Calculated properties

clean monoclinic HfO2(001) surface, N atom (bonded to 2 H and N, and to Hf of the surface; donating an H bond to O; one of 2 alike) of intact adsorbed N2H4, 0.95 nm⁻² coverage; HSE06 ΔSCF on r²SCAN+rVV10 geometries (remark: not checked against measurements; the surface is metastable, as it has a lower form); ΔBE(N 1s) vs. N bonded to 2 H and N in N2H4(g): 1.10 eV
bare GaAs(110) surface, N atom (bonded to 2 C and Sn; one of 2 alike) of intact adsorbed Sn(NMe2)4, 0.74 nm⁻² coverage; HSE06 ΔSCF on r²SCAN+rVV10 geometries (remark: not checked against measurements; partly dissociated, with a bond stretched by over 18%); N 1s core-level shift (CLS) referenced to N with 2 C and one Sn as bonded neighbors in the isolated Sn(NMe2)4 molecule: -0.95 eV
Si3N4/GaN structure with polar interfaces, N atom (bonded to 2 Si at 1.72 to 1.77 Å and 1 Ga at 1.97 Å; 0.0 Å from the defect's centre; 1.3 Å into the amorphous Si3N4 from the interface at the Ga face (0001) of GaN) at an N dangling bond (backed by two Si and one Ga) (charge -1; 1.3 Å into the amorphous Si3N4 from the interface at the Ga face (0001) of GaN) in a stack; PBEsol ΔSCF on HSE06 geometries (remark: atoms' shifts narrowly missed their lab check; one small model of the interface); N 1s BE shift vs. the same atom without the defect: -1.90 eV; N 1s initial-state shift referenced to the same atom without the defect: -1.70 eV; screening part of the defect-induced N 1s core-level shift (same atom, with vs. without the defect): -0.20 eV
α-GaN, beryllium-silicon pair (Be_{Ga}–Si_{Ga}), charge 0, atom: N with 1 Si at 1.75 Å, 2 Ga at 1.98 Å and 1 Be at 2.02 Å, 1.8 Å from the defect; HSE06 ΔSCF on r²SCAN geometries (remark: such values missed their lab check); N 1s core-level shift relative to the perfect crystal: 0.00 eV
hydroxylated m-ZrO2(-111) at a bridging OH coverage of 4.5 nm⁻², N atom (in C4H12HfN2; bonded to 2 C and Hf; accepting an H bond from O) of the adsorbed product of the step O-H* + O-Hf(NMe2)3* → (O)2Hf(NMe2)2* + HNMe2 (earlier: Hf(NMe2)4 binds at O-H and loses NMe2 as HNMe2), 0.75 nm⁻² coverage; r²SCAN ΔSCF on r²SCAN+rVV10 geometries (remark: not checked against measurements; the product may have lower forms); core-level shift (CLS) of N 1s referenced to the N atom with 2 C and one Hf as nearest neighbors in an isolated Hf(NMe2)4 molecule: -0.61 eV; N 1s core-level shift in the initial-state approximation, referenced to N bonded to 2 C and Hf in gas-phase Hf[N(CH3)2]4: 0.41 eV; ΔBE_final-state(N 1s) vs. N bonded to 2 C and Hf in Hf(NMe2)4(g): -1.02 eV